DFT results

With LDA, we obtain for B2AlInPAs3 (Cm) (remark: doubtful: it includes the strain energy of another functional's geometry) an E_f of 0.08 eV atom⁻¹.
With SCAN, we obtain for Ir2In2B (C2/m) an average DOS within approximately ±0.4 eV of the Fermi level of 0.302 states/eV per atom.